Computed values

single interstitial Ni atom in a-WO<sub>3</sub>, for q = +2, averaged over cells with only the lowest-energy site of each counted by r²SCAN (remark: this method missed its lab check; a learned potential made the glass) -> distance from Ni to its nearest neighbor 1.92 angstrom
single interstitial Ni atom in a-GeSe, for q = +3, averaged over cells with only the lowest-energy site of each counted by r²SCAN (remark: this method missed its lab check; a learned potential made the glass; charge or spin leaves the guest in some cells) -> distance from Ni to its nearest neighbor 2.30 angstrom
single interstitial Ni atom in a-TiO<sub>2</sub>, for q = +2, averaged over cells with only the lowest-energy site of each counted by r²SCAN (remark: this method missed its lab check; a learned potential made the glass) -> distance from Ni to its nearest neighbor 1.97 angstrom
single interstitial Ni atom in a-ZrSiO<sub>4</sub>, for q = +2, averaged over cells with only the lowest-energy site of each counted by r²SCAN (remark: this method missed its lab check; a learned potential made the glass) -> distance from Ni to its nearest neighbor 1.89 angstrom